MgZr2N3 [Pnma], (001) surface, 4.8 Å film; PBEsol; work function Φ: 3.08 eV
CdZn3Se2Te2 [P3m1]; SevenNet-0 (machine-learned potential); K0: 44 GPa